DFT results

According to HSE03+SOC, V5Ir (Cmmm) has a volume per atom of 13.0 Å3/atom.
At the MS1 level, Ca3NF3 (P21/m) (remark: doubtful) shows a hole effective mass (harmonic mean over directions) of 1.938 m_e.